I⁺ fragment ion production via e⁻ + SiHFBrI → SiHFBr + I⁺ + 2e⁻ in the gas phase was studied in r2SCAN-D4//ωB97X-D3(BJ) (remark: not checked against measurements), where its minimum energy thermochemically required for the reaction at 0 K equals 13.50 eV.
Within B2GP-PLYP-D3(BJ)//ωB97X-D3(BJ), the gas-phase ion-pair formation e⁻ + YHEt2 → YHEt⁺ (rearranged) + C2H5⁻ + e⁻ (remark: not checked against measurements) is found to have a minimum energy thermochemically required for the reaction at 0 K of 8.68 eV.
Within r2SCAN-D4//ωB97X-D3(BJ), the gas-phase EI fragmentation WOCl<sub>4</sub> + e⁻ → [WOCl<sub>3</sub>]⁺ + Cl + 2e⁻ (remark: not checked against measurements) is found to have a minimum energy thermochemically required for the reaction at 0 K of 10.96 eV.
Within PBE0-D3(BJ)//ωB97X-D3(BJ), the formation of the CO⁺/Mo(CO)5⁻ ion pair in electron collisions with free Mo(CO)6 molecules (remark: not checked against measurements) is found to have a minimum energy thermochemically required for the reaction at 0 K of 13.71 eV.
Within ωB97M-V//ωB97X-D3(BJ), the gas-phase EI fragmentation HNO + e⁻ → [NH]⁺ + O + 2e⁻ (remark: not checked against measurements; a ground state's spin is unsure) is found to have a minimum energy thermochemically required for the reaction at 0 K of 18.54 eV.
the gas-phase ion-pair formation e⁻ + Pt(MeCp) → Pt⁻ + MeCp⁺ + e⁻ was studied in ωB97M-V//ωB97X-D3(BJ) (remark: not checked against measurements; a ground state's spin is unsure), where its minimum energy thermochemically required for the reaction at 0 K equals 8.60 eV.
the gas-phase ion-pair dissociation e⁻ + GeF<sub>2</sub>Cl<sub>2</sub> → GeF<sub>2</sub>Cl⁺ + Cl⁻ + e⁻ was studied in r2SCAN-D4//ωB97X-D3(BJ) (remark: not checked against measurements), where its minimum energy thermochemically required for the reaction at 0 K equals 9.80 eV.
the gas-phase ion-pair dissociation e⁻ + FeCl(CO)<sub>3</sub> → Fe(CO)<sub>3</sub>⁺ + Cl⁻ + e⁻ was studied in B2GP-PLYP-D3(BJ)//ωB97X-D3(BJ) (remark: not checked against measurements; a ground state's spin is unsure), where its minimum energy thermochemically required for the reaction at 0 K equals 7.35 eV.
the gas-phase dissociative electron attachment e⁻ + Ga(acac) → Ga + acac⁻ (acac: acetylacetonato) was studied in ωB97M-V//ωB97X-D3(BJ) (remark: not checked against measurements), where its minimum energy thermochemically required for the reaction at 0 K equals 1.57 eV.
the gas-phase dissociative ionization e⁻ + IrFCl3 → IrFCl2 + Cl⁺ + 2 e⁻ was studied in PBE0-D3(BJ)//ωB97X-D3(BJ) (remark: not checked against measurements), where its minimum energy thermochemically required for the reaction at 0 K equals 15.50 eV.
Within CCSD(T)//ωB97X-D3(BJ), the gas-phase dissociative ionization e⁻ + TeO → Te⁺ + O + 2 e⁻ (remark: not checked against measurements) is found to have a minimum energy thermochemically required for the reaction at 0 K of 12.53 eV.
the gas-phase dissociative ionization e⁻ + TiCl3(NSi2H6) → TiCl3 + NSi2H6⁺ (rearranged) + 2 e⁻ was studied in r2SCAN-D4//ωB97X-D3(BJ) (remark: not checked against measurements), where its minimum energy thermochemically required for the reaction at 0 K equals 9.84 eV.
Within r2SCAN-D4//ωB97X-D3(BJ), Br⁺ fragment ion production via e⁻ + CoOBr<sub>2</sub> → CoOBr + Br⁺ + 2e⁻ in the gas phase (remark: not checked against measurements; the double hybrid and the other functionals disagree) is found to have a minimum energy thermochemically required for the reaction at 0 K of 13.80 eV.
the gas-phase ion-pair formation e⁻ + Ge(O)Me2 → Ge(O)Me⁻ + CH3⁺ + e⁻ was studied in PBE0-D3(BJ)//ωB97X-D3(BJ) (remark: not checked against measurements), where its minimum energy thermochemically required for the reaction at 0 K equals 10.83 eV.
Within r2SCAN-D4//ωB97X-D3(BJ), the gas-phase dissociative ionization e⁻ + GeCl3(NEt2) → GeCl2(NEt2) + Cl⁺ + 2 e⁻ (remark: not checked against measurements) is found to have a minimum energy thermochemically required for the reaction at 0 K of 16.64 eV.
the dissociative attachment process e + WFCl → F + WCl⁻ in the gas phase was studied in PBE0-D3(BJ)//ωB97X-D3(BJ) (remark: not checked against measurements; a ground state's spin is unsure), where its minimum energy thermochemically required for the reaction at 0 K equals 4.29 eV.
Within r2SCAN-D4//ωB97X-D3(BJ), the gas-phase dissociative electron attachment e⁻ + Ni(vtms)(CO)2 → Ni(vtms)(CO)⁻ + CO (vtms: vinyltrimethylsilane) (remark: not checked against measurements; the double hybrid and the other functionals disagree) is found to have a minimum energy thermochemically required for the reaction at 0 K of 1.01 eV.
Within r2SCAN-D4//ωB97X-D3(BJ), the gas-phase dissociative ionization e⁻ + GaMe2(NH3) → GaMe2 + NH3⁺ + 2 e⁻ (remark: not checked against measurements) is found to have a minimum energy thermochemically required for the reaction at 0 K of 10.53 eV.
the gas-phase ion-pair dissociation e⁻ + SiBrI<sub>3</sub> → SiBrI<sub>2</sub>⁺ + I⁻ + e⁻ was studied in PBE0-D3(BJ)//ωB97X-D3(BJ) (remark: not checked against measurements), where its minimum energy thermochemically required for the reaction at 0 K equals 7.26 eV.
Within PBE0-D3(BJ)//ωB97X-D3(BJ), the gas-phase dissociative electron attachment e⁻ + SiH3(iBu) → SiH2(iBu) + H⁻ (remark: not checked against measurements) is found to have a minimum energy thermochemically required for the reaction at 0 K of 3.12 eV.
the gas-phase dissociative electron attachment e⁻ + SiH(NsBu2) → Si(NsBu2)⁻ + H was studied in B2GP-PLYP-D3(BJ)//ωB97X-D3(BJ) (remark: not checked against measurements; a ground state's spin is unsure), where its minimum energy thermochemically required for the reaction at 0 K equals 3.02 eV.
Within r2SCAN-D4//ωB97X-D3(BJ), dissociative electron ionisation of isolated Mg(SH)<sub>2</sub> (products: Mg(SH), SH⁺, 2 e⁻) (remark: not checked against measurements) is found to have a minimum energy thermochemically required for the reaction at 0 K of 13.82 eV.
Within PBE0-D3(BJ)//ωB97X-D3(BJ), the gas-phase EI fragmentation TeCl<sub>2</sub> + e⁻ → [TeCl]⁺ + Cl + 2e⁻ (remark: not checked against measurements) is found to have a minimum energy thermochemically required for the reaction at 0 K of 11.39 eV.
the gas-phase dissociative electron attachment e⁻ + SiMe3(SMe) → SiMe2(SMe)⁻ + CH3 was studied in B2GP-PLYP-D3(BJ)//ωB97X-D3(BJ) (remark: not checked against measurements), where its minimum energy thermochemically required for the reaction at 0 K equals 2.54 eV.
Within B2GP-PLYP-D3(BJ)//ωB97X-D3(BJ), the dissociative attachment process e + SiI<sub>4</sub> → I + SiI<sub>3</sub>⁻ in the gas phase (remark: not checked against measurements) is found to have a minimum energy thermochemically required for the reaction at 0 K of -0.37 eV.
the gas-phase dissociative electron attachment e⁻ + SiF3(OPh) → SiF3 + OPh⁻ was studied in r2SCAN-D4//ωB97X-D3(BJ) (remark: not checked against measurements), where its minimum energy thermochemically required for the reaction at 0 K equals 2.11 eV.
the gas-phase ion-pair formation e⁻ + AsOF → AsF⁺ + O⁻ + e⁻ was studied in CCSD(T)//ωB97X-D3(BJ) (remark: not checked against measurements), where its minimum energy thermochemically required for the reaction at 0 K equals 13.51 eV.
Within CCSD(T)//ωB97X-D3(BJ), the gas-phase dissociative ionization e⁻ + iPr-fmd → CH3CHNCHNCH(CH3)2 + CH3⁺ + 2 e⁻ (parent molecule: the neutral radical of the N,N'-diisopropylformamidinato ligand) (remark: not checked against measurements) is found to have a minimum energy thermochemically required for the reaction at 0 K of 10.86 eV.
Within PBE0-D3(BJ)//ωB97X-D3(BJ), the gas-phase dissociative electron attachment e⁻ + AlMe2F → AlMeF + CH3⁻ (remark: not checked against measurements) is found to have a minimum energy thermochemically required for the reaction at 0 K of 3.49 eV.
Within B2GP-PLYP-D3(BJ)//ωB97X-D3(BJ), the gas-phase dissociative ionization e⁻ + RhCp(CO)2 → RhCp(CO) + CO⁺ + 2 e⁻ (remark: not checked against measurements; a ground state's spin is unsure) is found to have a minimum energy thermochemically required for the reaction at 0 K of 16.55 eV.
Within r2SCAN-D4//ωB97X-D3(BJ), the dissociative attachment process e + CrO<sub>2</sub>Cl → Cl + CrO<sub>2</sub>⁻ in the gas phase (remark: not checked against measurements; the double hybrid and the other functionals disagree) is found to have a minimum energy thermochemically required for the reaction at 0 K of 1.57 eV.
the gas-phase dissociative electron attachment e⁻ + Hf(iPr)Cl3 → HfCl3⁻ + iPr was studied in r2SCAN-D4//ωB97X-D3(BJ) (remark: not checked against measurements), where its minimum energy thermochemically required for the reaction at 0 K equals 1.71 eV.